compound; case; theory; remark; log10 uptake rate on W(110) minus log10 uptake rate on SiO₂ at 150 °C; log10 uptake rate on W(110) minus log10 uptake rate on SiO₂ at 250 °C; log10 uptake rate on W(110) minus log10 uptake rate on SiO₂ at 350 °C
clean (110) surface of tungsten in comparison with amorphous SiO₂ bearing 4.1 OH per square nanometer; "initial uptake of AlCl3 after the inhibitor aniline (100 Pa; a full layer wherever it stays), partial pressure of the precursor: 10 Pa"; transition-state theory on optB88-vdW//r²SCAN+rVV10 (no better than guessing on published processes); "r2SCAN+rVV10 missed its lab check on sticking probabilities; first steps on ideal surfaces, not a film's selectivity; one patch of a glass that a learned potential made; the reference surface relaxed to a lower form; the slab has a lower form; this approach missed its lab check on selectivity; uptake on SiO2 may be too high; uptake on W(110) may be too high"; 0.0; 0.0; 0.0